First-principles data

Within r2SCAN, an In atom (bonded to 6 O; 3.37 Å from the defect) at an O vacancy (charge +2; the missing O was bonded to 1 In, 1 Ga and 2 Zn; nearest metals Ga at 2.3 Å, Zn at 2.3 Å, Zn at 2.5 Å, In at 2.6 Å and Zn at 3.1 Å) in a-In–Ga–Zn–O with cation ratio In:Ga:Zn = 3:2:1 (remark: such values missed their lab check, which had only other elements; a learned potential made the glass) is found to have a ¹¹⁵In quadrupole coupling C_Q (eQV_zz/h) of 266 MHz and an EFG asymmetry parameter η of 0.32.
Ga on Zr's site next to La on Zr's site in monoclinic ZrO2 (space group P21/c) (charge -1, spin 1/2, about C1 symmetry, nucleus: Ga with 5 O at 1.91 to 2.05 Å, part of the defect, 2.89 Å from the atom with the most spin) was studied in r2SCAN on HSE06 geometries (remark: this charge is never the stable one), where its ⁶⁹Ga nuclear quadrupole coupling eQV_zz/h equals -11.7 MHz and its Voronoi spin population of the atom equals -0.004 electrons.
Within r2SCAN, an O atom (bonded to 1 In and 2 Ga; 3.02 Å from the defect) at an O vacancy holding one H (charge +1; as H on metal; the missing O was bonded to 1 In and 2 Ga; nearest metals Ga at 1.6 Å, In at 2.3 Å, Ga at 2.7 Å, Ga at 2.9 Å and Ga at 3.2 Å) in amorphous In-Ga oxide (In:Ga = 1:5) (remark: such values missed their lab check; a learned potential made the glass; includes a lasting rearrangement of the glass) is found to have an oxygen-17 quadrupolar coupling C_Q of 5.04 MHz and an EFG asymmetry parameter η of 0.72.
Within DD-PBE0 on HSE06 geometries, Zr on Y's site next to a vacancy of Y in cubic Y2O3 (space group Ia-3) (charge -1, spin 1/2, on the Y site with 6 O at a mean 2.28 Å and the Y site with 6 O at a mean 2.28 Å, about C1 symmetry, nucleus: Zr with 6 O at 1.98 to 2.28 Å, part of the defect, 5.71 Å from the atom with the most spin) (remark: this charge is never the stable one) is found to have a ⁹¹Zr quadrupole coupling constant CQ of -34.5 MHz and a Voronoi spin population of the atom of 0.000 electrons.
InAlP2 (P-4m2) with O on 3.12% of the P sites (6.8×10²⁰ cm⁻³) (ordered alloy, periodic array of neutral dopants, at the undoped r2SCAN lattice, no spin-orbit coupling) was studied in r2SCAN (remark: not checked against measurements; other states lie between the host-like edges), where its theoretical doping-induced change in the separation of the host-like conduction and valence band edges equals 0.132 eV.
Within HSE06 ΔSCF on r2SCAN geometries, a Zn atom (with a share of the trapped electrons; neighbours O at 1.97, 1.98 and 2.16 Å; nearest metal Zn at 2.48 Å; 1.66 Å from the defect) at an O vacancy holding one H (charge -1; as H on metal; the missing O was bonded to 4 Zn; nearest metals Zn at 1.6 Å, Zn at 1.7 Å, Zn at 1.7 Å, Zn at 2.2 Å and Zn at 3.5 Å) in amorphous Ga-Zn oxide (Ga:Zn = 1:5) (remark: not checked against measurements; a learned potential made the glass; metals trap two of the electrons, and in HSE06 such forms are almost never as stable as charge +1; without the cell's charged background, about 0.2 eV higher per unit of positive charge) is found to have a Zn 2p core-level shift (CLS) from the mean Zn binding energy in the pristine film of -0.15 eV.
Within RPBE//rev-vdW-DF2, adsorbed Si2H6 on Ru(0001) bearing 1.3 preadsorbed 1,1,1,5,5,5-hexafluoroacetylacetonate (hfac) groups per nm² (1.59 nm² cell, hfac: hexafluoroacetylacetonate) (remark: the same calculation in rev-vdW-DF2 missed its lab check on clean surfaces; an adsorbed state may be short-lived; only a state on top of the layer, and a chemisorbed one may have been missed; it may split as it lands) is found to have an energy of adsorption (negative = exothermic) of 0.18 eV.
Within r2SCAN+rVV10//rev-vdW-DF2, the decomposition of surface-bound CH3OH to surface-bound CH3O and H on Mo(110) with 1.7 coadsorbed C6H6 per nm² (in-plane cell area 1.75 nm²) (remark: the same calculation in rev-vdW-DF2 missed its lab check on clean surfaces' barriers; any barrier to entering the layer is left out) is found to have a saddle-point energy with respect to the gaseous reactant of -0.55 eV.
Within ωB97M-V//r2SCAN+rVV10, the etch step *TiCl2 + HF(g) → *TiCl2-F + H (on 1 O), where F is shared with Ti (HF splitting its H-F bond) on chlorinated rutile TiO2(110) (2.6 terminal Cl/nm², 2.6 bridging Cl/nm²) (starting coordination of one Ti at the site: 4 O at 1.83, 1.84, 1.96, 2.01 Å + 2 Cl at 2.47, 2.50 Å, A_cell = 1.15 nm²) (remark: not checked against measurements; includes the strain of a crowded layer; sensitive to the slab's thickness) is found to have an initial-state adsorption energy E_ads (negative values indicate binding) of -0.90 eV.
Within rev-vdW-DF2, the elementary step CH3NC(CH3)NCH2* → CH3NC(CH3)NCH* + H* at the Al/Ru-terminated (110) surface of RuAl (remark: not checked against measurements) is found to have a ΔE_rxn (species adsorbed separately) of -0.53 eV.
Within ωB97M-V/C-PCM//B3LYP-D4, the cleavage of the Si–O bond in the cluster model Si(NH2)(OH)2–OSiH3 of silicon oxynitride by HF with HCl in water (associative route in 1 M pre-associated etchant with 3 extra explicit solvent waters, an alternative to the lowest-lying route located) (remark: this method missed its lab check; rough, as a constrained structure stands in for a saddle) is found to have a free energy of activation ΔG_act (25 °C, max. rise from reactants or any prior minimum) of 39.2 kJ/mol.
Within r2SCAN, substitutional Au on the Hf site in HfO4Zr (space group Pc) (μ_tot(q = -2) = 1 μB, μ_tot(q = -3) = 0 μB) (remark: it has rearranged away from the named sites; one vibration describes it poorly; the host also self-traps holes; such values missed their lab check) is found to have a FWHM at 0 K of the luminescence from hole capture by a centre of charge -3 of 0.38 eV.
Within HSE06, a Nb–vacancy defect pair (Nb_Sn–V_Sn) in rutile O2Sn (space group P4_2/mnm) (at the energy minimum of the migration path) (remark: not checked against measurements) is found to have a lowest principal elastic dipole moment at charge -3 and EF = Ev (positive sign: defect expands the lattice) of 5.4 eV, an elastic dipole tensor, middle principal component, q = -3, EF at VBM, positive if the defect expands the lattice of 10.9 eV and a maximum eigenvalue of the elastic dipole tensor Pij for q = -3 and EF = E_VBM (positive = expansive) of 11.9 eV.
Within ωB97X-D3(BJ), the gas-phase ligand exchange TaH3Cp2 + SiH2Cl2 → TaH2Cp2Cl + SiH3Cl is found to have a ΔS_rxn at 298 K and 1 bar of 0.0 J/(mol K) and a ΔZPE of reaction of 0.8 kJ/mol.
Within optB88-vdW//rev-vdW-DF2, Ir(CH2CHCHCH)Cp adsorbed on Ir(100) (remark: the same calculation in rev-vdW-DF2 missed its lab check) is found to have a formation energy, ΔE_form, using solid Ir, CH4 gas and H2 gas as references of 6.86 eV.
Within PBEsol ΔSCF on HSE06 geometries, an O atom (bonded to 3 Zn at 1.98 to 2.01 Å and 1 In at 2.22 Å; 3.4 Å from the defect's centre; 3.3 Å into the amorphous InGaZn4O7 from the interface) at an O vacancy with added N (charge -1; 0.9 Å into the amorphous InGaZn4O7 from the interface) in a stack of amorphous HfO2 on amorphous InGaZn4O7 (remark: atoms' shifts narrowly missed their lab check; one small model of the interface) is found to have a ΔBE(O 1s) vs. the interior mean of defect-free amorphous InGaZn4O7 of -0.20 eV, an O 1s ΔBE (initial-state part, ref. mean BE inside a-InGaZn4O7 without the defect) of -0.12 eV and an O 1s binding energy shift arising from final-state effects, relative to the average line inside the amorphous InGaZn4O7 in the absence of the defect of -0.08 eV.
Within r2SCAN ΔSCF on r2SCAN+rVV10 geometries, an F atom (bonded to C, and to Hf of the surface) of intact adsorbed CH2F2 on hydroxylated m-HfO2(-111) with terminal and bridging OH coverages of 2.3 and 2.3 nm⁻² (surface coverage 0.76 nm⁻²) (remark: its lab check passed, but had no case like this) is found to have a binding energy Eb of the fluorine 1s level with respect to the vacuum level of the surface without adsorbates (calibrated to one measured line) of 693.00 eV.
Within binary-encounter-Bethe (BEB) theory on G0W0 levels//ωB97X-D3(BJ), gaseous MnCp(CO)(CNMe) (name: carbonyl(cyclopentadienyl)(methyl isocyanide)manganese) (remark: not checked against measurements; a ground state's spin is unsure) is found to have a total electron-impact ionization cross section at 50 eV of 25.6 Å², a total electron-impact ionization cross section at 70 eV of 27.4 Å², a total electron-impact ionization cross section at 100 eV of 27.0 Å², a total electron-impact ionization cross section at 200 eV of 22.2 Å², a total electron-impact ionization cross section at 500 eV of 13.4 Å² and a total electron-impact ionization cross section at 1000 eV of 8.26 Å².
A Ga atom (neighbours O at 1.82, 1.83, 1.85 and 1.93 Å; nearest metal In at 3.03 Å; 2.91 Å from the defect) at interstitial H (charge +1; as a hydroxyl; nearest metals Ga at 2.4 Å, Ga at 2.5 Å, Ga at 2.9 Å, Ga at 2.9 Å and In at 3.4 Å) in a-In–Ga–Zn–O with cation ratio In:Ga:Zn = 2:3:1 was studied in r2SCAN (remark: not checked against measurements; a learned potential made the glass; without the cell's charged background, about 0.2 eV higher per unit of positive charge; with the core hole its sign may differ), where its initial-state Ga 1s binding energy relative to the average for gallium in the defect-free film equals 0.11 eV and its Ga 1s binding energy shift without final-state effects, relative to the same atom in the absence of the defect equals 0.19 eV.
Within optB88-vdW on rev-vdW-DF2 geometries, an ordered monolayer of the carboxylic acid C9H18O2 (R-COOH → RCOO* + ½ H2, R = octyl) on bare β-Mo2N(001) (3.69 molecules per nm², 2 per cell) (remark: this kind of calculation missed its lab check; r2SCAN+rVV10's magnetism here may be an artefact; such changes were mostly too negative; noisy by about 0.05 eV) is found to have a work function change upon coating of -0.86 eV.
Within r2SCAN, a Zn atom (bonded to 3 O; to 4 O without the defect; 2.72 Å from the defect) at an O vacancy (charge +2; the missing O was bonded to 3 Ga and 1 Zn; nearest metals Ga at 2.4 Å, Ga at 2.4 Å, Ga at 2.5 Å, Zn at 2.7 Å and Zn at 3.0 Å) in amorphous Ga-Zn-O with Ga:Zn = 2:1 (remark: such values missed their lab check; a learned potential made the glass; includes a lasting rearrangement of the glass) is found to have a QCC C_Q for Zn-67 of 59.7 MHz and an EFG asymmetry parameter η of 0.08.
Within r2SCAN, an O–vacancy defect pair (O_i–V_La) in Al2La (space group Fd-3m) (remark: not checked against measurements) is found to have a relative formation energy of O (most stable site = 0) under extreme Al-rich conditions, at which a native defect forms at no energy cost of 0.03 eV, a relative formation energy of O (most stable site = 0) under extreme La-rich conditions, at which a native defect forms at no energy cost of 2.67 eV and a formation energy above that of the most favorable O site, for chemical potentials at the middle of their allowed range of 1.35 eV.
The reaction O-H* + Si2Cl6 → O-Si(SiCl3)Cl2* + HCl (first ligand exchange; SiCl3 = trichlorosilyl) on OH-saturated 4H-SiC(0001) surface, one OH per top Si (in-plane supercell area of 0.98 nm²) was studied in HSE06-D3(BJ)//r2SCAN+rVV10 with a ωB97M-V cluster correction (remark: r2SCAN+rVV10 missed its lab check on barriers; on the hexagonally stacked one of this polytype's two terraces), where its ΔE‡ relative to the adsorbed reactants equals 1.74 eV, its transition state energy ETS referenced to the non-interacting reactants equals 1.13 eV, its reverse barrier from the adsorbed products equals 1.67 eV and its overall barrier for reaction and desorption, taken as the largest uphill energy difference from any earlier to any later state equals 1.74 eV.
In2O3 (Ia-3) with Pb on 6.25% of the In sites (1.9×10²¹ cm⁻³) (periodic array of neutral dopants, site beside 6 O, at the undoped r2SCAN lattice, site symmetry 2, no spin-orbit coupling) was studied in LAK on r2SCAN geometries (remark: not checked against measurements; another form is close in energy, and other methods may prefer it; its carriers are neither clearly free nor bound), where its mean energy of the majority-spin Pb s level in the conduction band (above the valence band edge) equals 2.31 eV, its bottom of the majority-spin Pb s level in the conduction band (above the valence band edge) equals 1.99 eV, its top of the majority-spin Pb s level in the conduction band (above the valence band edge) equals 2.41 eV, its filling of the majority-spin Pb s level in the conduction band equals 82 % and its share on Pb of the majority-spin Pb s level in the conduction band equals 33 %.